Task: estimate the r2SCAN shifted to the HSE06 gap result for KGdBeS3 [Cmcm, no. 63].
Answer: refractive index at 589 nm (along a) 2.27, refractive index at 589 nm (along b) 2.12 and refractive index at 589 nm (along c) 2.26

Q: What does r2SCAN shifted to the HSE06 gap give for CdB2O2(OH)4 [C2/c, no. 15]?
A: The refractive index at 589 nm (at 16° from c) is 1.67, the refractive index at 589 nm (at 20° from a) is 1.67 and the refractive index at 589 nm (along b) is 1.68.

Q: What does r2SCAN+rVV10 shifted to the HSE06 gap give for C7H6N2O8 [C2, no. 5]?
A: The refractive index at 589 nm (at 53° from a) is 1.67, the refractive index at 589 nm (at 14° from c) is 2.05 and the refractive index at 589 nm (along b) is 2.10.

Task: estimate the r2SCAN+rVV10 shifted to the HSE06 gap result for InGaSe3 [P61, no. 169].
Answer: refractive index at 589 nm (across c) 2.91 and refractive index at 589 nm (along c) 2.82

Q: What does r2SCAN shifted to the HSE06 gap with spin–orbit coupling give for CsPbI2F [P4/mmm, no. 123]?
A: The refractive index at 589 nm (across c) is 2.81 and the refractive index at 589 nm (along c) is 1.90.

Task: estimate the r2SCAN+rVV10 shifted to the HSE06 gap result for LiGa(NH2)4 [P21, no. 4].
Answer: refractive index at 589 nm (at 7° from c) 1.63, refractive index at 589 nm (along b) 1.65 and refractive index at 589 nm (nearly perpendicular to the bc plane) 1.66

Task: estimate the r2SCAN+rVV10 shifted to the HSE06 gap result for RaSbO2I [Cmcm].
Answer: refractive index at 589 nm (along a) 2.12, refractive index at 589 nm (along b) 2.08 and refractive index at 589 nm (along c) 2.17

Q: What does r2SCAN+rVV10 shifted to the HSE06 gap give for C8H9NO3 [P21, no. 4]?
A: The refractive index at 589 nm (at 34° from c) is 1.57, the refractive index at 589 nm (along b) is 1.79 and the refractive index at 589 nm (at 46° from a) is 2.13.

Task: estimate the r2SCAN+rVV10 shifted to the HSE06 gap result for C11H17F3N2O2 [P-1].
Answer: refractive index at 589 nm (at 36° from b) 1.53, refractive index at 589 nm (at 42° from c) 1.59 and refractive index at 589 nm (at 17° from a) 1.82

Task: estimate the r2SCAN+U shifted to the HSE06 gap result for SrZnVF6 [P312, no. 149].
Answer: refractive index at 589 nm (across c) 1.49 and refractive index at 589 nm (along c) 1.48

Task: estimate the r2SCAN+U+rVV10 shifted to the HSE06 gap result for NaCrCl4 [C2/c, no. 15].
Answer: refractive index at 589 nm (at 45° from a) 1.83, refractive index at 589 nm (along b) 1.87 and refractive index at 589 nm (at 16° from c) 1.90

Q: What does r2SCAN+rVV10 shifted to the HSE06 gap give for YCmSe3 [Cmcm, no. 63]?
A: The refractive index at 589 nm (along a) is 3.51, the refractive index at 589 nm (along b) is 3.13 and the refractive index at 589 nm (along c) is 3.08.